DFT results

According to r²SCAN, a neutral Se-on-Te antisite (site 1 of 2) in Ge4SeTe3 (Cm) (24-atom cell) has an avg. 1NN radial relaxation around the defect (+ outward, − inward) of -0.063 angstrom and a maximum host-atom displacement of 0.109 angstrom.

According to r²SCAN, a neutral Co vacancy in Fe2CoNi3 (Cmmm) (36-atom cell) has an avg. 1NN radial relaxation around the defect (+ outward, − inward) of -0.024 angstrom and a maximum host-atom displacement of 0.078 angstrom.

According to r²SCAN, a neutral Nb vacancy in NbWRuCo5 (Pmm2) (32-atom cell) has an avg. 1NN radial relaxation around the defect (+ outward, − inward) of -0.062 angstrom and a maximum host-atom displacement of 0.106 angstrom.

At the r²SCAN level, a neutral Cu vacancy in ZrCuGa (Imm2) (24-atom cell) shows an avg. 1NN radial relaxation around the defect (+ outward, − inward) of 0.005 angstrom and a maximum host-atom displacement of 0.404 angstrom.